Simulation summary

According to DD-PBE0 on HSE06 geometries, Sc on Hf's site next to interstitial H in HfO2 [Pca21] (charge -1, spin 1/2, about C1 symmetry, nucleus: Hf with 7 O at 2.04 to 2.26 Å, 2.6 Å from the atom with the most spin) (remark: this charge is never the stable one; the electron may be partly the host's own) has a N↑ − N↓ in the atom's Voronoi cell of 0.187 electrons. At the hybrid DFT (HSE06) level, the arsenic-sulfur pair (AsSi–SSi) in diamond cubic Si [Fd$\bar{3}$m, No. 227] (charge 0, spin 1/2, about Cs symmetry, nucleus: Si with 4 Si at 2.36 to 2.37 Å, 5.88 Å from the atom with the most spin, mean of 2 alike) (remark: the cell is far too small for this state) shows a N↑ − N↓ in the atom's Voronoi cell of 0.008 electrons, a s-projected spin magnetization within the atom's PAW sphere of 0.002 electrons and a PAW-sphere p spin population of the atom of 0.001 electrons. At the hybrid DFT (HSE06) level, the chlorine-gallium pair (ClC–GaSi) in 4H-SiC (4H polytype, charge -1, spin 1/2, on the hexagonal site of C and the hexagonal site of Si, about C1 symmetry, nucleus: Si with 4 C at 1.89 Å and 1 Si at 2.63 Å, 2.63 Å from the atom with the most spin) shows a N↑ − N↓ in the atom's Voronoi cell of 0.060 electrons, a s-projected spin magnetization within the atom's PAW sphere of 0.002 electrons, a PAW-sphere p spin population of the atom of 0.002 electrons and a d contribution to the site's PAW-sphere spin magnetisation of 0.015 electrons. According to hybrid DFT (HSE06), the silicon-silicon pair (SiZr–SiZr) in monoclinic ZrO$_2$ [P2$_1$/c, No. 14] (charge -1, spin 1/2, about C1 symmetry, nucleus: Zr with 7 O at 2.03 to 2.31 Å, 5.79 Å from the atom with the most spin) (remark: this charge is never the stable one) has a N↑ − N↓ in the atom's Voronoi cell of 0.011 electrons, a s-projected spin magnetization within the atom's PAW sphere of 0.002 electrons and a d contribution to the site's PAW-sphere spin magnetisation of 0.009 electrons. According to r2SCAN on HSE06 geometries, a technetium atom occupying a germanium lattice site (TcGe) in rutile GeO$_2$ (charge +2, spin 1/2, about D2h symmetry, nucleus: Ge with 6 O at 1.85 to 1.99 Å, 3.5 Å from the atom with the most spin, mean of 4 alike) has a N↑ − N↓ in the atom's Voronoi cell of 0.004 electrons. According to r2SCAN on HSE06 geometries, the lanthanum-lanthanum pair (LaHf–LaHf) in HfSiO$_4$ [I4$_1$/amd, No. 141] (charge -1, spin 1/2, about C2h symmetry, nucleus: Hf with 8 O at 2.07 to 2.33 Å, 4.51 Å from the atom with the most spin, mean of 2 alike) has a N↑ − N↓ in the atom's Voronoi cell of -0.003 electrons. At the r2SCAN on HSE06 geometries level, the iron-germanium pair (FeGa–GeGa) in β-Ga$_2$O$_3$ [C2/m, No. 12] (charge 0, spin 2, on the Ga site with 4 O at a mean 1.84 Å and the Ga site with 6 O at a mean 2.00 Å, about C1 symmetry, nucleus: Fe with 6 O at 2.00 to 2.20 Å, part of the defect and with the most spin) shows a N↑ − N↓ in the atom's Voronoi cell of 3.675 electrons. At the r2SCAN on HSE06 geometries level, a gold atom occupying a silicon lattice site (AuSi) in zincblende SiGe (an ordered alloy, charge 0, spin 1/2, about Cs symmetry, nucleus: Si with 4 Ge at 2.35 to 2.40 Å, 4.78 Å from the atom with the most spin) (remark: not the lowest state that a search found; the ground state is unsure; sensitive to the k-mesh) shows a N↑ − N↓ in the atom's Voronoi cell of -0.011 electrons. At the hybrid DFT (HSE06) level, the manganese-silicon pair (MnGa–SiGa) in wurtzite GaN (charge 0, spin 5/2, about Cs symmetry, nucleus: Si with 4 N at 1.74 to 1.79 Å, part of the defect, 3.18 Å from the atom with the most spin) shows a N↑ − N↓ in the atom's Voronoi cell of 0.008 electrons, a s-projected spin magnetization within the atom's PAW sphere of 0.001 electrons, a PAW-sphere p spin population of the atom of 0.002 electrons and a d contribution to the site's PAW-sphere spin magnetisation of 0.002 electrons. According to r2SCAN on HSE06 geometries, the carbon-sodium pair (C$_{Si}$–Na$_{i}$) in alpha-quartz SiO$_2$ [P3$_2$21, No. 154] (charge 0, spin 1/2, about C1 symmetry, nucleus: Si with 4 O at 1.60 to 1.65 Å, 2.69 Å from the atom with the most spin) has a N↑ − N↓ in the atom's Voronoi cell of 0.004 electrons. According to hybrid DFT (HSE06), Ru on Sn's site in rutile SnO2 [P42/mnm] (charge +1, spin 3/2, about D2h symmetry, nucleus: Ru with 6 O at 1.95 to 1.98 Å, part of the defect and with the most spin) has a N↑ − N↓ in the atom's Voronoi cell of 2.169 electrons, a s-projected spin magnetization within the atom's PAW sphere of 0.010 electrons, a PAW-sphere p spin population of the atom of 0.007 electrons and a d contribution to the site's PAW-sphere spin magnetisation of 2.129 electrons. According to r2SCAN on HSE06 geometries, the boron-silicon pair (BAl–SiAl) in 2H-AlN (charge 0, spin 1/2, about C1 symmetry, nucleus: Si with 4 N at 1.69 to 1.80 Å, part of the defect, 3.78 Å from the atom with the most spin) has a N↑ − N↓ in the atom's Voronoi cell of 0.001 electrons. According to hybrid DFT (HSE06), the silicon-vacancy pair (SiGa–VGa) in 3C-GaP (charge +1, spin 3/2, about Cs symmetry, nucleus: Ga with 4 P at 2.34 to 2.39 Å, 5.98 Å from the atom with the most spin, mean of 2 alike) (remark: the ground state is unsure) has a N↑ − N↓ in the atom's Voronoi cell of 0.009 electrons, a s-projected spin magnetization within the atom's PAW sphere of -0.004 electrons and a d contribution to the site's PAW-sphere spin magnetisation of 0.010 electrons. According to r2SCAN on HSE06 geometries, W on Hf's site next to a vacancy of Hf in HfZrO4 [Pc] (polar orthorhombic phase, Hf and Zr in alternate (001) planes, charge -1, spin 1/2, about C1 symmetry, nucleus: Hf with 7 O at 2.02 to 2.29 Å, 3.26 Å from the atom with the most spin) (remark: this charge is never the stable one) has a N↑ − N↓ in the atom's Voronoi cell of -0.002 electrons. According to hybrid DFT (HSE06), the vacancy-fluorine pair (Va$_{Ge}$–F$_{i}$) in diamond-cubic Ge [Fd$\bar{3}$m, No. 227] (at the measured lattice, charge 0, spin 1/2, about Cs symmetry, nucleus: Ge with 4 Ge at 2.45 Å, 4.0 Å from the atom with the most spin) (remark: sensitive to the k-mesh) has a N↑ − N↓ in the atom's Voronoi cell of 0.043 electrons, a s-projected spin magnetization within the atom's PAW sphere of 0.006 electrons, a PAW-sphere p spin population of the atom of 0.020 electrons and a d contribution to the site's PAW-sphere spin magnetisation of 0.002 electrons. At the PBEsol on HSE06 geometries level, the fluorine-hafnium pair (FO–HfY) in cubic Y$_2$O$_3$ (charge -1, spin 1/2, on the Y site with 6 O at a mean 2.28 Å, about C1 symmetry, nucleus: Y with 5 O at 2.22 to 2.36 Å and 1 F at 2.32 Å, with the most spin) shows a N↑ − N↓ in the atom's Voronoi cell of 0.193 electrons.